Calculated properties

With vdW-DF-C09, we obtain for the (0001) Al₂Ti₆O surface (#164) (18.5 Å thick film) a calculated band gap of 0.0 eV.